Cd$_{2}$Zn$_{3}$S$_{3}$Se$_{2}$ [Imm2, orthorhombic], neutral interstitial S ($\mathrm{S_{i}}$), 30-atom supercell, referenced to the pure elements; DFT (PBEsol); defect formation enthalpy ΔH$_{f}$ 1.4 eV